Computed values

rSCAN predicts that monoclinic Ge7Si (space group Cm, monoclinic) (+2.25% uniaxial strain parallel to [100]) has an elastic strain energy of 5.229 meV/atom and a σ (uniaxial, tension positive) of 3.318 GPa. SCAN+rVV10 predicts that tetragonal NaBaAgHfS4 (space group I-4, tetragonal) has an E_form of -1.6 eV atom⁻¹. PET-OMat-S (machine-learned potential) gives orthorhombic Cu2SiTe3 (space group Imm2, orthorhombic) (under an applied pressure of 2 GPa) an atomic volume of 26 Å³ per atom. HSE06 predicts that rhombohedral Zr2Mo2CrC5 (space group R3m, rhombohedral) (-1% uniaxial strain parallel to [0001]) has a total magnetic moment per atom of 0.2 Bohr magnetons per atom. PBEsol+SOC predicts that tetragonal CaLaSe2 (space group P4/mmm, tetragonal) ((001) plane strained biaxially by +1.5%) has a mean density of states in a window of roughly ±0.2 eV centred on EF of 0.363 states/eV per atom, an average electron speed at the Fermi level of 6.672 10⁵ m/s, an elastic strain energy of 6.100 meV/atom and an average in-plane stress (σxx + σyy)/2 (tensile > 0) of 2.371 GPa. HSE06 predicts that Ba2TlSbO6 (space group Fm-3m) (-4.5% biaxial strain in the (001) plane, other dimensions held) has a computed minimum direct energy gap of 1.903 eV, an elastic strain energy of 74.11 meV/atom and an average in-plane stress (σxx + σyy)/2 (tensile > 0) of -20.06 GPa. PBEsol+SOC predicts that MgTaIr2 (space group P4/mmm) (remark: doubtful: the cell is unstable against strain in DFT) has a second-order elastic constant C11 of 144.3 GPa, a second-order elastic constant C12 of 296.8 GPa, a second-order elastic constant C13 of 138.5 GPa, a second-order elastic constant C33 of 281.1 GPa and a second-order elastic constant C44 of 93.06 GPa. SCAN+rVV10 gives trigonal Nb2Co (space group P-3m1, trigonal) (keeping the Nb2Ru lattice) a total magnetic moment per atom of 0.5 Bohr magnetons per atom.